[MACE-MPA-0 (machine-learned potential)] Hf₂CN in P4/nmm, (1 1 0) facet, 6.8 Å thick layer: surface energy per unit area = 1.77 J/m2